Task: estimate the r²SCAN result for α-Ga4GeO8 in C2/m.
Answer: shear modulus 82 GPa and tensile modulus 214 GPa

Task: estimate the r2SCAN+U result for tusionite (MnSn(BO3)2).
Answer: shear modulus 73 GPa and tensile modulus 189 GPa